Calculated properties

ωB97M-V//ωB97X-D3(BJ) predicts that gaseous BBr3(OMe2) (name: tribromo(dimethyl ether)boron) has a Br 4p component of the MO emptied upon vertical ionization of 99 % and a √⟨r²⟩ of the orbital emptied upon vertical ionization of 2.3 Å. ωB97M-V//ωB97X-D3(BJ) gives gaseous SF5Br (name: bromopentafluorosulfur) a Br 4p component of the MO emptied upon vertical ionization of 94 %, a F 2p component of the MO emptied upon vertical ionization of 5 % and a √⟨r²⟩ of the orbital emptied upon vertical ionization of 1.3 Å. ωB97M-V//ωB97X-D3(BJ) gives gaseous InMe2Br (name: bromodimethylindium) a Br 4p component of the MO emptied upon vertical ionization of 60 %, a C 2p component of the MO emptied upon vertical ionization of 33 % and a √⟨r²⟩ of the orbital emptied upon vertical ionization of 2.2 Å. ωB97M-V//ωB97X-D3(BJ) predicts that gaseous NHBr2 (name: dibromoamine) has a Br 4p component of the MO emptied upon vertical ionization of 59 %, a N 2p component of the MO emptied upon vertical ionization of 35 %, a N 2s component of the MO emptied upon vertical ionization of 5 % and a √⟨r²⟩ of the orbital emptied upon vertical ionization of 1.8 Å. ωB97M-V//ωB97X-D3(BJ) predicts that gaseous VO2Br (name: bromodioxovanadium) has a Br 4p component of the MO emptied upon vertical ionization of 90 %, an O 2p component of the MO emptied upon vertical ionization of 9 % and a √⟨r²⟩ of the orbital emptied upon vertical ionization of 1.5 Å. ωB97M-V//ωB97X-D3(BJ) gives gaseous ZnBr2 (name: zinc dibromide) a Br 4p component of the MO emptied upon vertical ionization of 98 % and a √⟨r²⟩ of the orbital emptied upon vertical ionization of 2.5 Å. ωB97M-V//ωB97X-D3(BJ) gives gaseous SiBr(OMe)3 (name: bromotrimethoxysilane) a Br 4p component of the MO emptied upon vertical ionization of 65 %, an O 2p component of the MO emptied upon vertical ionization of 27 %, a H 1s component of the MO emptied upon vertical ionization of 4 % and a √⟨r²⟩ of the orbital emptied upon vertical ionization of 2.0 Å. ωB97M-V//ωB97X-D3(BJ) gives gaseous AsOBr2 (name: dibromooxoarsenic) (remark: spin-contaminated) a Br 4p component of the MO emptied upon vertical ionization of 48 %, an As 4p component of the MO emptied upon vertical ionization of 20 %, an As 4s component of the MO emptied upon vertical ionization of 16 %, an O 2p component of the MO emptied upon vertical ionization of 14 % and a √⟨r²⟩ of the orbital emptied upon vertical ionization of 2.1 Å. ωB97M-V//ωB97X-D3(BJ) predicts that gaseous AgBr (name: silver monobromide) has a Br 4p component of the MO emptied upon vertical ionization of 96 % and a √⟨r²⟩ of the orbital emptied upon vertical ionization of 1.4 Å. ωB97M-V//ωB97X-D3(BJ) gives gaseous [InBr3]2 (name: indium tribromide dimer) a Br 4p component of the MO emptied upon vertical ionization of 98 % and a √⟨r²⟩ of the orbital emptied upon vertical ionization of 1.8 Å. ωB97M-V//ωB97X-D3(BJ) predicts that gaseous RuO2Br2 (name: dibromodioxoruthenium) has a Br 4p component of the MO emptied upon vertical ionization of 42 %, a Ru 4d component of the MO emptied upon vertical ionization of 41 %, an O 2p component of the MO emptied upon vertical ionization of 16 % and a √⟨r²⟩ of the orbital emptied upon vertical ionization of 1.9 Å.